Task: estimate the DFT-r2SCAN result for an In atom (with a share of the trapped electrons; neighbours O at 2.11, 2.18 and 2.21 Å; nearest metal In at 2.88 Å; 1.95 Å from the defect) at an O vacancy holding one H (charge -1; as H on metal; the missing O was bonded to 3 In; nearest metals In at 1.9 Å, In at 2.0 Å, In at 2.4 Å, In at 3.0 Å and Ga at 3.5 Å) in a-InGaZnO (In:Ga:Zn = 3:2:1) (remark: a learned potential made the glass; metals trap two of the electrons, and in HSE06 such forms are almost never as stable as charge +1).
Answer: increase in s-electron count within the atomic sphere relative to the same atom without the defect 0.15

Q: What does DFT-r2SCAN give for an In atom (with a share of the trapped electrons; neighbours O at 2.08, 2.09, 2.13 and 2.33 Å; nearest metal In at 2.89 Å; 1.95 Å from the defect) at an O vacancy with one H 3.3 Å away (charge -1; as H on metal; the missing O was bonded to 3 In and 1 Zn; the metals nearest to the vacant site are In at 1.8 Å, In at 1.9 Å, In at 2.0 Å, In at 3.4 Å and In at 3.5 Å) in amorphous indium zinc oxide with an atomic In:Zn ratio of 2:1 (remark: a learned potential made the glass; metals trap two of the electrons, and in HSE06 such forms are almost never as stable as charge +1)?
A: The increase in s-electron count within the atomic sphere relative to the same atom without the defect is 0.06.

Q: What does DFT-r2SCAN give for a Ga atom (with a share of the trapped electrons; neighbours O at 1.90, 1.93 and 2.04 Å; nearest metal Ga at 2.51 Å; 2.11 Å from the defect) at an O vacancy holding one H (charge -1; as H on metal; the missing O was bonded to 3 Ga; nearest metals Ga at 1.6 Å, Ga at 2.1 Å, Ga at 2.2 Å, Zn at 3.2 Å and Ga at 3.6 Å) in amorphous gallium zinc oxide with an atomic Ga:Zn ratio of 5:1 (remark: a learned potential made the glass; metals trap two of the electrons)?
A: The increase in s-electron count within the atomic sphere relative to the same atom without the defect is 0.19.

Task: estimate the DFT-r2SCAN result for an In atom (with a share of the trapped electrons; neighbours O at 2.06, 2.15, 2.33 and 2.64 Å; nearest metal Zn at 2.53 Å; 3.44 Å from the defect) at interstitial H (charge -1; as a hydroxyl; nearest metals Zn at 2.3 Å, Zn at 2.4 Å, Ga at 2.6 Å, Zn at 2.8 Å and Ga at 3.1 Å) in amorphous In-Ga-Zn oxide (In:Ga:Zn = 1:2:1) (remark: a learned potential made the glass; metals trap two of the electrons, and in HSE06 such forms are almost never as stable as charge +1).
Answer: increase in s-electron count within the atomic sphere relative to the same atom without the defect 0.21

Task: estimate the DFT-r2SCAN result for a Zn atom (with a share of the trapped electrons; neighbours O at 1.99, 2.00 and 2.12 Å; nearest metal Ga at 2.43 Å; 2.71 Å from the defect) at interstitial H (charge -1; as a hydroxyl; nearest metals Zn at 2.4 Å, Zn at 2.6 Å, Zn at 2.7 Å, Zn at 2.7 Å and Zn at 2.7 Å) in amorphous Ga-Zn oxide (Ga:Zn = 1:5) (remark: a learned potential made the glass; metals trap two of the electrons, and in HSE06 such forms are almost never as stable as charge +1; includes a lasting rearrangement of the glass).
Answer: increase in s-electron count within the atomic sphere relative to the same atom without the defect 0.07

Q: What does DFT-r2SCAN give for a Zn atom (with a share of the trapped electrons; neighbours O at 1.92 and 1.99 Å; nearest metal Zn at 2.43 Å; 4.69 Å from the defect) at interstitial H (charge -1; as a hydroxyl; nearest metals Zn at 2.5 Å, Zn at 2.5 Å, In at 2.7 Å, In at 2.9 Å and Zn at 3.0 Å) in amorphous In-Zn oxide (In:Zn = 1:2) (remark: a learned potential made the glass; it may ionize in a larger cell; metals trap two of the electrons, and in HSE06 such forms are almost never as stable as charge +1; includes a lasting rearrangement of the glass)?
A: The increase in s-electron count within the atomic sphere relative to the same atom without the defect is 0.11.

Q: What does DFT-r2SCAN give for an In atom (with a share of the trapped electrons; neighbours O at 2.00, 2.17, 2.30 and 2.65 Å; nearest metal In at 2.88 Å; 4.3 Å from the defect) at interstitial H (charge -1; as a hydroxyl; nearest metals In at 2.7 Å, In at 2.8 Å, In at 2.8 Å, In at 3.0 Å and In at 3.0 Å) in amorphous In-Ga-Zn oxide (In:Ga:Zn = 10:1:1) (remark: a learned potential made the glass; metals trap two of the electrons, and in HSE06 such forms are almost never as stable as charge +1; includes a lasting rearrangement of the glass)?
A: The increase in s-electron count within the atomic sphere relative to the same atom without the defect is 0.12.

Q: What does DFT-r2SCAN give for a Zn atom (with a share of the trapped electrons; neighbours O at 1.98, 2.12 and 2.34 Å; nearest metal Zn at 2.40 Å; 3.78 Å from the defect) at interstitial H (charge -1; as a hydroxyl; nearest metals Ga at 2.4 Å, Ga at 2.5 Å, Zn at 2.8 Å, Ga at 2.8 Å and Zn at 3.3 Å) in amorphous gallium zinc oxide with an atomic Ga:Zn ratio of 1:2 (remark: a learned potential made the glass; it may ionize in a larger cell; metals trap two of the electrons, and in HSE06 such forms are almost never as stable as charge +1; includes a lasting rearrangement of the glass)?
A: The increase in s-electron count within the atomic sphere relative to the same atom without the defect is 0.14.